First-principles data

- ZnSiSb2 [P4/mmm], same cell size and shape as ZnSiBi2: r2SCAN meta-GGA (remark: doubtful) Fermi velocity averaged over the Fermi surface 9.328 10⁵ m/s
- YScAlN3 [Imm2]: DFT (PBEsol) harmonic mean of the directional hole effective masses 0.412 mₑ
- Sc2InGaN4 [P2/m]: r2SCAN meta-GGA (remark: doubtful: it includes the strain energy of another functional's geometry) E_form -1.08 eV atom⁻¹
- CoCu2Al3 [P4/mmm]: PET-OMat-S (machine-learned potential) elastic tensor component C44 97.04 GPa, isotropic Poisson ratio (VRH) 0.330